First-principles data

According to r2SCAN, C on O's site next to S on O's site in monoclinic HfO2 (P21/c) (charge -2, at a 4-fold site of O and a 3-fold site of O, C1 symmetry, local vibrational mode: the only one) (remark: its lab check passed, but had no case like this; may lie within the host's longitudinal optical band) has an isotope shift of the harmonic wavenumber (¹³C in place of ¹²C at the defect's C) of -27.0 cm-1.

At the r2SCAN level, interstitial O next to interstitial O in diamond cubic Si (Fd-3m) (charge 0, Cs symmetry, local vibrational mode: the 4th highest of 4) shows an isotope shift of the harmonic wavenumber (¹⁸O in place of ¹⁶O at both of the defect's O) of -7.4 cm-1.

According to r2SCAN, a vacancy on the silicon sublattice neighboring a boron-on-silicon substitution in zinc-blende SiGe (#216) (an ordered alloy, charge -1, Cs symmetry, local vibrational mode: the 3rd highest of 3, mainly a stretch of Ge-B) (remark: a nearby empty level may soften the modes too much; another spin is lower in r2SCAN) has an isotope shift of the harmonic wavenumber (¹⁰B in place of ¹¹B at the defect's B) of 21.2 cm-1.

At the r2SCAN level, N on Se's site next to interstitial H in 2H-WSe2 (P63/mmc) (2H polytype, at the measured lattice, charge 0, C3v symmetry, local vibrational mode: the 2nd highest of 5, a bend or wag of H across its bond to N, 2-fold degenerate) shows an isotope shift of the harmonic wavenumber (D in place of the defect's H) of -217.9 cm-1, a harmonic H/D wavenumber ratio (D in place of the defect's H) of 1.316 and an isotope shift of the harmonic wavenumber (¹⁵N in place of ¹⁴N at the defect's N) of -2.7 cm-1.